Simulation summary

At the r2SCAN molecular dynamics level, the recoil ejection of H2O from the surface of α-cristobalite SiO2(101) with 4.9 F per nm², after adding 1.2 HF per nm² (H2O launched outward along the normal with 0.2623 eV, all its atoms at one velocity, no covalent anchoring, O sitting 0.46 Å lower than the highest atom, cell area 1.63 nm², 0 K, one run) (remark: may be off, as the trajectory didn't conserve energy well) shows a peak restoring force on the H2O group of 0.09 eV/Å, an upward displacement of the H2O at maximum restoring force of 0.80 Å, an off-normal angle of the H2O trajectory as it gets clear of the surface of 4 degrees, a lateral center-of-mass kinetic energy of H2O upon detachment from the surface of 0.00 eV, an E_kin (rot. + vib.) of the outgoing H2O as it escapes the surface of 0.01 eV and an E_kin of the slab at the instant the ejected H2O clears the surface of 0.11 eV.